{"formula": "Li2Sn2Te3", "sg": "R-3m, rhombohedral", "xc": "r2SCAN+rVV10", "density [g/cm3]": 5.33, "E_coh [eV per atom]": 3.15}
{"formula": "NbTcO6", "sg": "P1, triclinic", "xc": "vdW-DF-cx", "density [g/cm3]": 4.51, "E_hull (compound itself excluded from the hull) [meV per atom]": 78}
{"formula": "Ca3SbAs", "sg": "R-3", "xc": "r2SCAN+rVV10", "density [g/cm3]": 3.12, "E_hull (compound itself excluded from the hull) [meV per atom]": 80, "E_coh [eV per atom]": 3.72}
{"formula": "Rb12Zr6AsF33", "sg": "P1, triclinic", "xc": "r²SCAN", "density [g/cm3]": 3.93, "E_hull (compound itself excluded from the hull) [meV per atom]": 26, "E_coh [eV per atom]": 4.97}
{"formula": "RbBe2(BO3)F2", "sg": "R32, rhombohedral", "xc": "r2SCAN+rVV10", "density [g/cm3]": 3.05, "E_hull (compound itself excluded from the hull) [meV per atom]": -28, "E_coh [eV per atom]": 5.88}
{"formula": "Ca3HgO4", "sg": "C2/m", "xc": "r2SCAN+rVV10", "density [g/cm3]": 5.45, "E_hull (compound itself excluded from the hull) [meV per atom]": 6, "E_coh [eV per atom]": 4.96}
{"formula": "Tm2NiPd3In2", "sg": "Pn-3m, cubic", "xc": "r²SCAN", "density [g/cm3]": 10.85, "E_hull (compound itself excluded from the hull) [meV per atom]": 42, "density of states at the Fermi level [per eV per atom]": 0.50}
{"formula": "Li2Cd3SiAs4", "sg": "I-42m, tetragonal", "xc": "r²SCAN", "density [g/cm3]": 5.14, "E_hull (compound itself excluded from the hull) [meV per atom]": 83, "E_coh [eV per atom]": 2.60}
{"formula": "PrReOsB2", "sg": "Fdd2, orthorhombic", "xc": "r²SCAN", "density [g/cm3]": 11.62, "density of states at the Fermi level [per eV per atom]": 0.498}
{"formula": "NaZn4P3", "sg": "P4/mmm, tetragonal", "xc": "rev-vdW-DF2", "density [g/cm3]": 4.11}
{"formula": "ThNi2P2", "sg": "I4/mmm, tetragonal", "xc": "r²SCAN", "density [g/cm3]": 8.85, "E_hull (compound itself excluded from the hull) [meV per atom]": 74, "E_coh [eV per atom]": 5.45, "density of states at the Fermi level [per eV per atom]": 0.55}
{"formula": "Na5CN2", "sg": "R-3m", "xc": "r²SCAN", "density [g/cm3]": 1.34, "E_hull (compound itself excluded from the hull) [meV per atom]": 102, "E_coh [eV per atom]": 3.08, "density of states at the Fermi level [per eV per atom]": 0.21}
{"formula": "MoSeS", "sg": "Cm", "xc": "r2SCAN+rVV10", "density [g/cm3]": 5.92, "E_hull (compound itself excluded from the hull) [meV per atom]": 3, "E_coh [eV per atom]": 4.80}
{"formula": "orthorhombic polyethylene (CH2)", "xc": "r²SCAN", "density [g/cm3]": 1.01, "E_hull (compound itself excluded from the hull) [meV per atom]": 36, "E_coh [eV per atom]": 4.28}
{"formula": "SmTiTaO6", "sg": "Pna2_1, orthorhombic", "xc": "r²SCAN", "density [g/cm3]": 7.28, "E_hull (compound itself excluded from the hull) [meV per atom]": -14}
{"formula": "Zn5Se4I2", "sg": "P-4m2, tetragonal", "xc": "optB86b-vdW", "density [g/cm3]": 5.12, "E_hull (compound itself excluded from the hull) [meV per atom]": 3}
{"formula": "ThCr2Si2-type SrCo2Si2", "xc": "r²SCAN", "density [g/cm3]": 5.26, "E_hull (compound itself excluded from the hull) [meV per atom]": -10, "E_coh [eV per atom]": 4.57, "density of states at the Fermi level [per eV per atom]": 0.31}
{"formula": "α-ZrNI", "experimental value": "density = 5.31 g/cm³ (FeOCl type, X-ray density, X-ray powder diffraction)", "xc": "r2SCAN+rVV10", "density [g/cm3]": 5.28, "E_hull (compound itself excluded from the hull) [meV per atom]": -129, "E_coh [eV per atom]": 5.72}
{"formula": "Y3Ga2As2", "sg": "R-3m", "xc": "r²SCAN", "density [g/cm3]": 5.71, "E_hull (compound itself excluded from the hull) [meV per atom]": 19, "E_coh [eV per atom]": 4.75, "density of states at the Fermi level [per eV per atom]": 0.27}
{"formula": "SrPtP2", "sg": "Cmcm, orthorhombic", "xc": "r²SCAN", "density [g/cm3]": 6.75, "E_hull (compound itself excluded from the hull) [meV per atom]": 70, "E_coh [eV per atom]": 4.58, "density of states at the Fermi level [per eV per atom]": 0.03}
{"formula": "RbNaSc2O4", "sg": "P2/m, monoclinic", "xc": "r2SCAN+rVV10", "density [g/cm3]": 4.07, "E_hull (compound itself excluded from the hull) [meV per atom]": 73, "E_coh [eV per atom]": 5.73}
{"formula": "Li2CoAl2Si", "sg": "P3m1, trigonal", "xc": "r²SCAN", "density [g/cm3]": 3.52, "E_coh [eV per atom]": 3.49, "density of states at the Fermi level [per eV per atom]": 0.22}
{"formula": "Mo2NH", "sg": "I41/amd", "xc": "PBEsol", "density [g/cm3]": 9.29, "density of states at the Fermi level [per eV per atom]": 0.46}
{"formula": "HfMoTe", "sg": "P4/nmm, tetragonal", "xc": "r2SCAN+rVV10", "density [g/cm3]": 10.20, "E_hull (compound itself excluded from the hull) [meV per atom]": 151, "E_coh [eV per atom]": 5.48, "density of states at the Fermi level [per eV per atom]": 0.26}
{"formula": "WOs", "sg": "Pmma, orthorhombic", "case": "non-spin-polarized", "xc": "r²SCAN", "density [g/cm3]": 20.73, "E_coh [eV per atom]": 7.92, "density of states at the Fermi level [per eV per atom]": 0.974}
{"formula": "K2PdH4", "sg": "I4/mmm, tetragonal", "xc": "rev-vdW-DF2", "density [g/cm3]": 2.45, "E_hull (compound itself excluded from the hull) [meV per atom]": -27}
{"formula": "LiPtH2", "sg": "R-3m, rhombohedral", "xc": "PBEsol", "density [g/cm3]": 10.08, "density of states at the Fermi level [per eV per atom]": 0.13}
{"formula": "Bi2SnSe4", "sg": "R3m, rhombohedral", "xc": "r2SCAN+rVV10", "density [g/cm3]": 6.83, "E_hull (compound itself excluded from the hull) [meV per atom]": 39, "E_coh [eV per atom]": 3.18}
{"formula": "NaCl-type LaSe", "experimental value": "cohesive energy = 1062 kJ/mol (extrapolated to 0 K from high temperature, Knudsen effusion mass spectrometry)", "xc": "r2SCAN+rVV10", "density [g/cm3]": 6.44, "E_hull (compound itself excluded from the hull) [meV per atom]": -128, "E_coh [eV per atom]": 5.74, "density of states at the Fermi level [per eV per atom]": 0.62}
{"formula": "Na3Al3(BO3)4", "sg": "I-43d", "xc": "r²SCAN", "density [g/cm3]": 2.36, "E_hull (compound itself excluded from the hull) [meV per atom]": 63, "E_coh [eV per atom]": 6.03}
{"formula": "BaCd3Ge2", "sg": "P6/mmm, hexagonal", "xc": "r²SCAN", "density [g/cm3]": 6.73, "E_hull (compound itself excluded from the hull) [meV per atom]": 227, "E_coh [eV per atom]": 2.30, "density of states at the Fermi level [per eV per atom]": 0.45}
{"formula": "Be4BC", "sg": "P4/mmm", "xc": "r²SCAN", "density [g/cm3]": 2.23, "E_hull (compound itself excluded from the hull) [meV per atom]": 91, "E_coh [eV per atom]": 4.91, "density of states at the Fermi level [per eV per atom]": 0.14}